Calculated properties

## clean Si(001)-(2×1), reaction SnH4(g) → SnH3* + H* (dissociative adsorption) at neighbouring atoms of two dimers in one row (bare Si and bare Si), surface cell area 2.36 nm²
r2SCAN+rVV10 results
remark: this method missed its lab check on barriers; a barrierless path may exist; a state with two lone dangling bonds may have a lower, spin-polarized form
surface reaction barrier from the adsorbed reactant, E_act: 0.11 eV
ETS − E(separated reactants): -0.59 eV
barrier for the reverse reaction: 1.88 eV

## bare amorphous InGaZnO4, reaction AlMe2* → AlMe* + Me* (further dissociation; following AlMe3 → AlMe2* + Me*; the grafted Al is bonded to two O of the surface), surface cell area 1.16 nm²
ωB97M-V//r2SCAN+rVV10 results
remark: not checked against measurements; one patch of a glass that a learned potential made
activation barrier: 0.33 eV
barrier for the reverse reaction: 0.89 eV

## a-HfO2 with an OH site density of 6.7 sites/nm², reaction OH* + BuPO3H2 → O2P(OH)Bu* + H2O (BuPO3H2 = butylphosphonic acid), 1.19 nm² surface unit cell
optB88-vdW//r2SCAN+rVV10 results
remark: r2SCAN+rVV10 missed its lab check on barriers; a higher saddle may lie on the way; a lower path may exist; one patch of a glass that a learned potential made
ETS − EIS, with the adsorbed state as initial state (IS): 0.13 eV
energy of the transition state with respect to the separated reactants: -2.03 eV
largest barrier from a minimum on the path itself: 0.23 eV

## bare TiN(100), reaction [C5HF6O2]* + MoCl5 → Cl* + [C5HF6O2]MoCl4* at a full inhibitor layer of hexafluoroacetylacetone (enol) (bound by Hhfac → C5HO2F6* + ½ H2; 2.8 per nm²), 1.78 nm² cell
rev-vdW-DF2//r2SCAN+rVV10 results
remark: not checked against measurements; from a constrained structure, not a true saddle; the adsorbed precursor is ionized, so this holds only at about one per cell
ETS − EIS, with the adsorbed state as initial state (IS): 3.70 eV

## GaAs(110), with one OH on each top Ga and one H on each top As, etch step *Ga + *AsH2 + HF(g) → *Ga-F + AsH3(g) (HF turning AsH2 into AsH3; once the site has reacted with 1 HF), surface unit cell of 1.35 nm²
HSE06-D3(BJ)//r2SCAN+rVV10 results
remark: not checked against measurements; a higher saddle may lie on the way; a lower path may exist; a surface atom is also pulled from its site; the saddle covers only a later part of the step; the surface is metastable, as it has a lower form
forward activation barrier starting from the adsorbed reactant: 1.45 eV
ETS − E_separated reactants: 0.55 eV

## non-crystalline Si3N4 with surface concentrations [NH2] = 4.3 nm⁻² and [NH] = 4.3 nm⁻², etch step (*N)2(*NH)Si(NH2) + H2O(g) → (*N)2(*NH)Si(OH) + NH3(g) (H2O replacing NH2), Si site, reactant r(Si-N) = 1.71, 1.71, 1.81, 1.85 Å, rupture of the 1.71 Å bond, A_cell = 1.16 nm²
r2SCAN+rVV10 results
remark: this method missed its lab check on barriers; its edge-sharing tetrahedra may be unusually reactive; one patch of a glass that a learned potential made; one site of one small amorphous model; other bonds change too; the surface is metastable, as it has a lower form
E(TS) − E(adsorbed reactants): 1.39 eV
energy of the transition state with respect to the infinitely separated reactants: 0.90 eV
Ea,rev (from an intermediate): 2.40 eV

## a-Al2O3 with an OH site density of 7.2 sites/nm², reaction [C4H12NSi]* + Mo(PhEt)2 → [C4H12NSi]Mo(PhEt)* + PhEt (Mo(PhEt)2 = bis(ethylbenzene)molybdenum) at a full inhibitor layer of bis(dimethylamino)dimethylsilane (bound by SiMe2(NMe2)2 + H* → SiC4H12N* + C2H7N; 1.8 per nm²), 1.11 nm² surface unit cell
optB88-vdW//r2SCAN+rVV10 results
remark: not checked against measurements; crowded by its periodic images; from a constrained structure, not a true saddle; one patch of a glass that a learned potential made; the slab has a lower form
ETS − EIS, with the adsorbed state as initial state (IS): 2.08 eV

## non-crystalline Si2N2O, reaction Si-O + HF → Si-F + H-O of one molecule with one Si-O bond, for the bond with the lowest-lying transition state identified
r2SCAN+rVV10 results
remark: barely checked against measurements; a learned potential made the glass; probably about 0.2 eV too low, to judge by coupled cluster on molecules; the molecule may have easier ways to react; the attacked bond doesn't fully break
reaction barrier measured from the molecule's most stable state beside the bond: 0.63 eV

## low-cristobalite SiO2(101) carrying 4.9 single silanol (≡Si–OH) sites per nm², etch step (*O)3ZrF + HCl(g) → (*O)2ZrClF···*OH (HCl adding across the Zr-O back bond; Zr in place of the reacting Si atom), 1.63 nm² supercell
HSE06-D3(BJ)//r2SCAN+rVV10 with a ωB97M-V cluster correction results
remark: r2SCAN+rVV10 missed its lab check on barriers; a lower adsorbed state, with the proton already passed, may exist
E(TS) − E(adsorbed reactants): 0.36 eV

## (100) germanium with a 2×1 dimer reconstruction and every dimer atom singly H-terminated, etch step (*Ge)GeF3 + HF(g) → *GeH + GeF4(g) (HF breaking the last Ge-Ge back bond; once the site has reacted with 2 HF), 1.28 nm² supercell
rev-vdW-DF2//r2SCAN+rVV10 results
remark: r2SCAN+rVV10 missed its lab check on barriers; a lower path may exist
E(TS) − E(adsorbed reactants): 2.01 eV
energy of the transition state with respect to the infinitely separated reactants: 1.62 eV

## 1 ML H(fcc)/Ru(0001), reaction HfCp(NMe2)3 → C11H22HfN3* + H* (by C-H scission; HfCp(NMe2)3 = (cyclopentadienyl)tris(dimethylamido)hafnium), 1.01 nm² surface unit cell
rev-vdW-DF2//r2SCAN+rVV10 results
remark: r2SCAN+rVV10 missed its lab check on barriers; a lower, reacted state exists
ETS − EIS, with the adsorbed state as initial state (IS): 1.20 eV

## H-covered Si(001)-2×1, with its top three layers of Ge, reaction H* + H* → H2(g) (recombinative desorption) at neighbouring atoms of two dimers in one row (Ge-H and Ge-H), 2.36 nm² cell
RPBE//r2SCAN+rVV10 results
remark: r2SCAN+rVV10 missed its lab check on barriers; no saddle was found
activation barrier: 1.38 eV

## H-covered silicon (001) surface with 2×1 periodicity, apart from the reaction site, containing one P atom in the nearest like top-layer site not bonded to the reaction site, reaction SiH2Cl2(g) → SiH2Cl* + Cl* (dissociative adsorption) at the two atoms of one dimer (bare Si and bare Si), P site unoccupied by H, 2.36 nm² periodic cell
RPBE//r2SCAN+rVV10 results
remark: r2SCAN+rVV10 missed its lab check on barriers
surface reaction barrier from the adsorbed reactant, E_act: 0.08 eV
ETS − E(separated reactants): 0.18 eV
barrier for the reverse reaction: 1.86 eV
overall reaction barrier, maximum energy rise from any state to a subsequent state: 0.18 eV

## adsorbate-free anatase TiO2(101), etch step CHF3(g) → CHF2 (on 1 O and 1 Ti) + F (on 1 Ti) (CHF3 breaking its C-F bond), surface unit cell of 1.16 nm²
RPBE//r2SCAN+rVV10 results
remark: not checked against measurements
forward activation barrier starting from the adsorbed reactant: 1.84 eV
ETS − E_separated reactants: 1.97 eV
reverse activation barrier, Ea,rev: 2.41 eV
overall activation energy, taken as the largest climb from any state to a later one: 1.97 eV

## otherwise H-covered 4H-SiC(000-1) with bilayer steps, reaction SiCl3CH3(g) → SiCl2CH3* + Cl* (dissociative adsorption; SiCl2CH3 goes to the C atom and Cl to the Si atom) at an atom of a step's edge and the lower terrace's nearest (bare Si and bare C), 2.62 nm² cell
HSE06-D3(BJ)//r2SCAN+rVV10 results
remark: r2SCAN+rVV10 missed its lab check on barriers
surface reaction barrier from the adsorbed reactant, E_act: 0.38 eV
ETS − E(separated reactants): -0.41 eV
barrier for the reverse reaction: 1.15 eV
overall reaction barrier, maximum energy rise from any state to a subsequent state: 0.38 eV

## clean GaN(000-1)-2×2 with Ga adatoms, reaction Al(CH3)3(g) → Al(CH3)2* + CH3* (dissociative adsorption; Al(CH3)2 goes to the N rest atom and CH3 to the Ga adatom) at an adatom and the nearest rest atom (bare Ga and bare N), 1.05 nm² cell
HSE06-D3(BJ)//r2SCAN+rVV10 results
remark: r2SCAN+rVV10 missed its lab check on barriers; a barrierless path may exist
surface reaction barrier from the adsorbed reactant, E_act: 0.01 eV
ETS − E(separated reactants): -3.16 eV
barrier for the reverse reaction: 1.04 eV

## Br-covered Nb(110) (3.3 Br atoms per nm² on the terrace), etch step *NbBr2 + *Br → NbBr3(g) (the Nb is an adatom, and takes Br from the terrace), surface unit cell of 1.23 nm²
r2SCAN+rVV10 results
remark: not checked against measurements
activation barrier: 0.52 eV
backward barrier from the adsorbed product state: 0.31 eV

## bare cubic TaN(100), distorted, reaction Ru(dmpd)2 → C14H21Ru* + H* (by C-H scission, on the surface's metal atoms; Ru(dmpd)2 = bis(2,4-dimethylpentadienyl)ruthenium), 1.54 nm² surface unit cell
r2SCAN+rVV10 results
remark: this method missed its lab check on barriers; includes a rearrangement of the surface; its electronic state is in doubt; other bonds change too; the adsorbed molecule has a nearly broken bond; the ideal slab's distortion is peculiar to this cell
ETS − EIS, with the adsorbed state as initial state (IS): 0.30 eV